At the r2SCAN level, Mg2NbPd8 (space group C2/m) shows an electric field gradient (EFG) V$_{zz}$ at magnesium nuclei of -0.42 ×10²¹ V/m², a η of the EFG at Mg of 0.46, an absolute value of the nuclear quadrupole coupling constant of magnesium of 2.02 MHz, a highest NQR transition frequency for Mg of 0.583 MHz, an electric field gradient (EFG) V$_{zz}$ at niobium nuclei of 1.25 ×10²¹ V/m² and a η of the EFG at Nb of 0.51.
According to r2SCAN, V$_{2}$CrCoIr$_{2}$Al$_{2}$ (space group No. 115) has an electric field gradient (EFG) V$_{zz}$ at aluminum nuclei of -0.52 ×10²¹ V/m², a η of the EFG at Al of 0.75, an absolute value of the nuclear quadrupole coupling constant of aluminum of 1.86 MHz and a highest NQR transition frequency for Al of 0.512 MHz.
At the r2SCAN level, Ba2Sr3Al5Sn (space group P-6m2) shows an electric field gradient (EFG) V$_{zz}$ at barium nuclei of -2.55 ×10²¹ V/m², a η of the EFG at Ba of 0.00, an absolute value of the nuclear quadrupole coupling constant of barium of 14.6 MHz, a highest NQR transition frequency for Ba of 7.28 MHz, an electric field gradient (EFG) V$_{zz}$ at tin nuclei of 5.11 ×10²¹ V/m² and a η of the EFG at Sn of 0.00.
At the r2SCAN level, PdAu$_{3}$Ga$_{2}$ (space group No. 12) shows an electric field gradient (EFG) V$_{zz}$ at palladium nuclei of 3.09 ×10²¹ V/m², a η of the EFG at Pd of 0.99, an absolute value of the nuclear quadrupole coupling constant of palladium of 49.3 MHz and a highest NQR transition frequency for Pd of 13.1 MHz.
At the r2SCAN+rVV10 level, C$_{2}$H$_{10}$Cl$_{4}$CuN$_{2}$ (space group No. 14) shows an electric field gradient (EFG) V$_{zz}$ at nitrogen nuclei of 2.24 ×10²¹ V/m², a η of the EFG at N of 0.16, an absolute value of the nuclear quadrupole coupling constant of nitrogen of 1.11 MHz, a highest NQR transition frequency for N of 0.874 MHz, an electric field gradient (EFG) V$_{zz}$ at copper nuclei of -10.4 ×10²¹ V/m² and a η of the EFG at Cu of 0.03.
At the r2SCAN level, KC3O5N4H (space group P-1) shows an electric field gradient (EFG) V$_{zz}$ at potassium nuclei of -1.44 ×10²¹ V/m², a η of the EFG at K of 0.30, an absolute value of the nuclear quadrupole coupling constant of potassium of 2.11 MHz, a highest NQR transition frequency for K of 1.07 MHz, an electric field gradient (EFG) V$_{zz}$ at hydrogen nuclei of 2.79 ×10²¹ V/m² and a η of the EFG at H of 0.07.
According to r2SCAN, Zn$_{4}$B$_{6}$O$_{12}$Se (space group No. 217) has an electric field gradient (EFG) V$_{zz}$ at zinc nuclei of -1.59 ×10²¹ V/m², a η of the EFG at Zn of 0.00, an absolute value of the nuclear quadrupole coupling constant of zinc of 4.70 MHz, a highest NQR transition frequency for Zn of 1.41 MHz, an electric field gradient (EFG) V$_{zz}$ at boron nuclei of -0.139 ×10²¹ V/m² and a η of the EFG at B of 0.00.
According to r2SCAN+U+rVV10, TlCoFe2Cl8 (space group P-1) has an electric field gradient (EFG) V$_{zz}$ at thallium nuclei of -10.2 ×10²¹ V/m², a η of the EFG at Tl of 0.31, an electric field gradient (EFG) V$_{zz}$ at cobalt nuclei of 8.38 ×10²¹ V/m², a η of the EFG at Co of 0.28, an absolute value of the nuclear quadrupole coupling constant of cobalt of 85.1 MHz and a highest NQR transition frequency for Co of 18.1 MHz.
According to r2SCAN, WCrMn (space group No. 74) has an electric field gradient (EFG) V$_{zz}$ at manganese nuclei of -2.01 ×10²¹ V/m², a η of the EFG at Mn of 0.94, an absolute value of the nuclear quadrupole coupling constant of manganese of 16.0 MHz and a highest NQR transition frequency for Mn of 4.29 MHz.
At the r2SCAN level, Sc2Zn2Sn (space group P4/mbm) shows an electric field gradient (EFG) V$_{zz}$ at scandium nuclei of -3.98 ×10²¹ V/m², a η of the EFG at Sc of 0.22, an absolute value of the nuclear quadrupole coupling constant of scandium of 21.2 MHz, a highest NQR transition frequency for Sc of 4.51 MHz, an electric field gradient (EFG) V$_{zz}$ at zinc nuclei of -6.07 ×10²¹ V/m² and a η of the EFG at Zn of 0.91.
According to r2SCAN+rVV10, Rb$_{5}$Au$_{2}$OCl (space group No. 71) has an electric field gradient (EFG) V$_{zz}$ at oxygen nuclei of -2.69 ×10²¹ V/m², a η of the EFG at O of 0.01, an absolute value of the nuclear quadrupole coupling constant of oxygen of 1.66 MHz, a highest NQR transition frequency for O of 0.499 MHz, an electric field gradient (EFG) V$_{zz}$ at chlorine nuclei of 1.54 ×10²¹ V/m² and a η of the EFG at Cl of 0.21.
According to r2SCAN, Li3Sc(BO3)2 (space group P21/c) has an electric field gradient (EFG) V$_{zz}$ at scandium nuclei of -2.36 ×10²¹ V/m², a η of the EFG at Sc of 0.47, an absolute value of the nuclear quadrupole coupling constant of scandium of 12.5 MHz, a highest NQR transition frequency for Sc of 2.63 MHz, an electric field gradient (EFG) V$_{zz}$ at boron nuclei of 2.76 ×10²¹ V/m² and a η of the EFG at B of 0.04.
At the r2SCAN level, Sr$_{2}$Ga$_{2}$F$_{10}$·H$_{2}$O (space group No. 64) shows an electric field gradient (EFG) V$_{zz}$ at oxygen nuclei of -13.7 ×10²¹ V/m², a η of the EFG at O of 0.50, an absolute value of the nuclear quadrupole coupling constant of oxygen of 8.46 MHz, a highest NQR transition frequency for O of 2.43 MHz, an electric field gradient (EFG) V$_{zz}$ at hydrogen nuclei of 3.15 ×10²¹ V/m² and a η of the EFG at H of 0.14.
According to r2SCAN, Zr$_{5}$TiIn$_{4}$ (space group No. 123) has an electric field gradient (EFG) V$_{zz}$ at titanium nuclei of -0.05 ×10²¹ V/m², a η of the EFG at Ti of 0.00, an absolute value of the nuclear quadrupole coupling constant of titanium of 0.293 MHz and a highest NQR transition frequency for Ti of 0.063 MHz.
According to r2SCAN, Ba$_{3}$Ge$_{2}$Bi (space group No. 26) has an electric field gradient (EFG) V$_{zz}$ at bismuth nuclei of 64.7 ×10²¹ V/m², a η of the EFG at Bi of 0.18, an absolute value of the nuclear quadrupole coupling constant of bismuth of 660 MHz and a highest NQR transition frequency for Bi of 110 MHz.
According to r2SCAN, FeNi$_{5}$Zn$_{4}$ (space group No. 123) has an electric field gradient (EFG) V$_{zz}$ at iron nuclei of 1.25 ×10²¹ V/m² and a η of the EFG at Fe of 0.00.